1. HfB2 (P6/mmm), copper diffusion by exchange with a vacancy, substitutional on the Hf site, paired with V_Hf: RPBE on r²SCAN geometries (remark: not checked against measurements; an upper bound; activation energies built on it missed their lab check) migration barrier (within the (001) plane) 4.34 eV, upper bound on the migration barrier (in all three dimensions) 8.25 eV, top of the highest hop in which the guest moves (above the lowest guest-vacancy pair) 0.15 eV
2. 4H-polytype SiC(000-1) otherwise covered by H, reaction SiHCl3(g) → SiHCl2* + Cl* (dissociative adsorption) at two neighbouring top atoms (bare C and bare C), surface supercell of 0.98 nm²: r²SCAN+rVV10 zero-point correction to the adsorption energy before reaction 0.01 eV, zero-point correction to the reaction energy (from the separated reactants to the product) 0.05 eV
3. gas-phase dissociative ionization e⁻ + ZrCpBr3 → ZrCpBr2 + Br⁺ + 2 e⁻: r²SCAN-D4//ωB97X-D3(BJ) (remark: not checked against measurements) thermochemical threshold energy at 0 K 15.89 eV
4. interstitial Ru in phosphosilicate glass, one P to every eight Si, charge q = -1, EF − E_VBM = Eg/2, mean of the per-cell minimum-energy sites: r²SCAN+rVV10 on r²SCAN geometries (remark: not checked against measurements; the glass is a bond-switching model) solution energy (against bulk Ru) 5.29 eV, solution energy (against a free Ru atom) -1.38 eV
5. Hf0.5Zr0.5O2/SiO2/Si(001), O atom (bonded to 2 Si at 1.64 Å with an angle of 164°; 2.4 Å into the amorphous SiO2 from the Si/SiO2 interface at the channel's upper face) in a stack: PBEsol ΔSCF on HSE06 geometries (remark: atoms' shifts narrowly missed their lab check; one small model of the interface) core-level O 1s binding-energy shift (relative to the mean line inside the amorphous SiO2 on the channel's upper face) 0.08 eV, initial-state part of the O 1s shift (relative to the mean line inside the amorphous SiO2 on the channel's upper face) 0.22 eV, final-state (screening) part of the O 1s shift (relative to the mean line inside the amorphous SiO2 on the channel's upper face) -0.14 eV
6. the gas-phase dissociative ionization e⁻ + SiMe3(OMe) → SiMe3⁺ + OCH3 + 2 e⁻: ωB97M-V//ωB97X-D3(BJ) (remark: not checked against measurements) thermochemical threshold energy at 0 K 11.12 eV
7. gas-phase ion-pair formation e⁻ + InH2Me → InH2⁺ + CH3⁻ + e⁻: ωB97M-V//ωB97X-D3(BJ) (remark: not checked against measurements) thermochemical threshold energy at 0 K 9.36 eV
8. relaxed Si0.5Ge0.5(001) capped with SiO2, Ge atom (bonded to 3 Si at 2.38 to 2.39 Å and 1 Ge at 2.45 Å; 2.5 Å into the Si0.5Ge0.5 from the interface) in a stack: PBEsol ΔSCF on HSE06 geometries (remark: atoms' shifts narrowly missed their lab check; one small model of the interface; the alloy is an ordered stand-in) core-level Ge 2p binding-energy shift (relative to the mean line inside the Si0.5Ge0.5) -0.16 eV, initial-state part of the Ge 2p shift (relative to the mean line inside the Si0.5Ge0.5) -0.19 eV, final-state (screening) part of the Ge 2p shift (relative to the mean line inside the Si0.5Ge0.5) 0.03 eV